crystal	space group	functional	result
Cs4PaO2(CO3)3	C2/c	r2SCAN	nearest-neighbour bond length d(C–O) 1.25 angstrom; nearest-neighbour bond length d(Pa–O) 1.91 angstrom; nearest-neighbour bond length d(Cs–O) 3.03 angstrom
ScCu2As2	P-3m1	r2SCAN	nearest-neighbour bond length d(Cu–As) 2.40 angstrom; nearest-neighbour bond length d(Sc–As) 2.76 angstrom
Cr2Mn2Fe2GeSi	P-4m2	r2SCAN	nearest-neighbour bond length d(Cr–Fe) 2.59 angstrom; nearest-neighbour bond length d(Fe–Si) 2.59 angstrom; nearest-neighbour bond length d(Cr–Mn) 2.61 angstrom; nearest-neighbour bond length d(Cr–Ge) 2.64 angstrom
γ-NaAsSe2	-	r2SCAN+rVV10	nearest-neighbour bond length d(As–Se) 2.33 angstrom; nearest-neighbour bond length d(Na–Se) 2.92 angstrom